Calculated properties

- Li<sub>2</sub>Ca<sub>2</sub>(CO<sub>3</sub>)<sub>3</sub> in No. 8: PBE formation energy from the elements -2.10 eV per atom
- potassium iron protactinium oxide KFe<sub>4</sub>Pa<sub>3</sub>O<sub>12</sub> in No. 38: r2SCAN+U formation energy from the elements -2.77 eV per atom
- lead manganese fluoride Pb<sub>2</sub>MnF<sub>6</sub> in No. 12: r²SCAN formation energy from the elements -2.64 eV per atom
- Ce-Mn-Fe compound Ce<sub>2</sub>MnFe<sub>3</sub> in No. 166: r²SCAN formation energy from the elements 0.05 eV per atom
- tetragonal Tl2PbMgTe4 in I-42m: r2SCAN+rVV10 formation energy from the elements -0.43 eV per atom
- lithium tantalum sulfide Li<sub>3</sub>TaS<sub>4</sub> in No. 31: r²SCAN formation energy from the elements -1.36 eV per atom
- half-Heusler ScNiSb: r2SCAN+rVV10 formation energy from the elements -0.99 eV per atom
- Rh<sub>2</sub>PS<sub>3</sub> in No. 4: PBE formation energy from the elements -0.56 eV per atom
- BeGeN<sub>2</sub> in No. 122: HSE06 formation energy from the elements -0.68 eV per atom
- Pd-Be-Ga compound PdBeGa<sub>2</sub> in No. 63: r²SCAN formation energy from the elements -0.10 eV per atom
- mercury antimonide HgSb in No. 61: r²SCAN formation energy from the elements 0.03 eV per atom
- lithium nickel chloride Li<sub>6</sub>NiCl<sub>8</sub> in No. 225: r2SCAN+U formation energy from the elements -1.86 eV per atom
- Ba<sub>2</sub>LaSc<sub>2</sub>NbO<sub>9</sub> in No. 164: r²SCAN formation energy from the elements -3.50 eV per atom
- strontium cadmium silicide Sr<sub>4</sub>Cd<sub>3</sub>Si<sub>5</sub> in No. 187: r²SCAN formation energy from the elements -0.39 eV per atom
- MgAlPS in No. 26: r²SCAN formation energy from the elements -1.17 eV per atom
- caustic soda in No. 40: r2SCAN+D3 formation energy from the elements -1.47 eV per atom; vs experiment: NaOH (α, Cmcm): formation enthalpy -426.6 kJ/mol (298 K)
- barium yttrium oxide BaY<sub>3</sub>O<sub>5</sub> in No. 63: PBE formation energy from the elements -3.15 eV per atom
- FeOsO4 in Pnc2: r2SCAN+U formation energy from the elements -1.42 eV per atom
- manganese tungsten bromide Mn<sub>3</sub>W<sub>2</sub>Br<sub>12</sub> in No. 12: r2SCAN+U+rVV10 formation energy from the elements -0.94 eV per atom
- CeBC3 in Pbam: PBE formation energy from the elements -0.26 eV per atom
- Li-Mg-Ag-Sn compound LiMgAgSn in No. 216: r²SCAN formation energy from the elements -0.21 eV per atom
- LaMnPO in No. 129: r2SCAN+rVV10 formation energy from the elements -2.26 eV per atom
- Ba2ScRuO6 in I4/mmm: r²SCAN formation energy from the elements -2.76 eV per atom
- barium platinate in No. 186: r²SCAN formation energy from the elements -1.72 eV per atom
- RbBiZrS4 in Pnma: r2SCAN+rVV10 formation energy from the elements -1.32 eV per atom
- ErYbVO4 in P-421m: r2SCAN+U formation energy from the elements -3.28 eV per atom
- Be<sub>4</sub>SiN<sub>4</sub> in No. 25: r²SCAN formation energy from the elements -1.24 eV per atom
- Cu2ZnGeTe4 in I-42m: HSEsol formation energy from the elements -0.28 eV per atom
- La-Pt-Al compound LaPt<sub>2</sub>Al<sub>3</sub> in No. 191: LDA formation energy from the elements -0.98 eV per atom
- titanium vanadium cobalt antimonide TiV<sub>2</sub>Co<sub>3</sub>Sb<sub>3</sub> in No. 44: PBE formation energy from the elements -0.32 eV per atom
- Rb<sub>4</sub>OBr<sub>2</sub> in No. 139: r2SCAN+rVV10 formation energy from the elements -1.62 eV per atom
- monoclinic ThHfBr2Cl6 in C2: r2SCAN+rVV10 formation energy from the elements -2.15 eV per atom